First-principles data

Q: What does r2SCAN give for TaMo2 in Cmcm (on the lattice of WMo2)?
A: The mean distance to the nearest neighbour is 2.710 Å and the mean distance from the Ta site to its 8 nearest neighbours is 2.751 Å.

Task: estimate the r2SCAN result for AuNiRuV in Pmmm (on the lattice of VRuPtAu) (remark: doubtful; without LO-TO splitting).
Answer: highest zone-center phonon 187 cm-1